| compound | space group | system | functional | result |
|---|---|---|---|---|
| GaB<sub>2</sub>N<sub>2</sub>P | P3m1 | keeping the AlB<sub>2</sub>N<sub>2</sub>P lattice | r2SCAN | mean distance to the nearest neighbour 1.737 Å; mean distance from the Ga site to its 4 nearest neighbours 1.883 Å |
| ZrCoBi | F-43m | +4.5% biaxial strain in the (110) plane, other dimensions held | r2SCAN | mean distance to the nearest neighbour 2.716 Å; shortest distance from Bi to its first shell of neighbours 2.737 Å; longest distance from Bi to its first shell of neighbours 2.781 Å |
| Tl2LiInCl6 | P-3m1 | +2% uniaxial strain along [0001], other dimensions held | PBE | mean distance to the nearest neighbour 2.709 Å; shortest distance from In to its first shell of neighbours 2.543 Å; longest distance from In to its first shell of neighbours 2.543 Å |
| NbCo<sub>3</sub>Li<sub>2</sub>O<sub>8</sub> | P6<sub>3</sub>mc | +2.4% [11-20] uniaxial strain, lateral dimensions fixed | PBE | mean distance to the nearest neighbour 1.901 Å; shortest distance from Li to its first shell of neighbours 1.784 Å; longest distance from Li to its first shell of neighbours 2.053 Å |
| NbHf<sub>2</sub>TiC<sub>4</sub> | C2/m | biaxially strained by +1.6% in the (100) plane, cell otherwise fixed | r2SCAN | mean distance to the nearest neighbour 2.265 Å; shortest distance from Hf to its first shell of neighbours 2.296 Å; longest distance from Hf to its first shell of neighbours 2.334 Å |
| Pb2ZrRuO6 | R3m | on the lattice of Pb2ZrSnO6 | PBE | mean distance to the nearest neighbour 2.148 Å; mean distance from the Ru site to its 6 nearest neighbours 2.045 Å |
| Ru2Ni2SiGe3 | Pm | on the lattice of Co2Ni2SiGe3 | PBEsol | mean distance to the nearest neighbour 2.305 Å; mean distance from the Ru site to its 10 nearest neighbours 2.552 Å |
| Ti<sub>2</sub>ZrHf<sub>2</sub>N<sub>5</sub> | R3m | biaxially strained by +1.5% in the (0001) plane, cell otherwise fixed | LDA | mean distance to the nearest neighbour 2.192 Å; shortest distance from Hf to its first shell of neighbours 2.213 Å; longest distance from Hf to its first shell of neighbours 2.247 Å |